Computed values

Calculations on Hf2PdAg3 [P4mm] with HSE06 yield a computed energy gap of 0.00 eV.

With LDA, we obtain for GaSeF [C2/m] a mean atomic volume of 18.1 Å3/atom.